gaseous Ge(MeCp)2⁺, doublet, rearranged, cation of: bis(methylcyclopentadienyl)germanium by ωB97X-D3(BJ) → d_min(Ge–C) 2.207 Å